Simulation summary

Calculations on In3AlNAs3 (space group P3m1) (with the lattice vectors of Ga3AlNAs3) with r²SCAN yield a mean distance to the nearest neighbour of 2.282 Å and a mean distance from the In site to its first shell of neighbours of 2.343 Å.
Calculations on CaHgSn (space group P63/mmc) (on the lattice of CaZnSn) with PBEsol yield a mean distance to the nearest neighbour of 2.851 Å and a mean distance from the Hg site to its 3 nearest neighbours of 2.631 Å.
With HSE06+D3, we obtain for C6Cl2N2S4 (space group P21/c) (under biaxial strain of +2.4% in the (001) plane, other dimensions fixed) a mean distance to the nearest neighbour of 1.481 Å, a shortest distance from Cl to its first shell of neighbours of 1.703 Å and a longest distance from Cl to its first shell of neighbours of 1.703 Å.
Calculations on In3Al2As2Sb3 (space group R3m) (with the lattice vectors of In3Al2P2Sb3) with r²SCAN yield a mean distance to the nearest neighbour of 2.602 Å and a mean distance from the As site to its 4 nearest neighbours of 2.613 Å.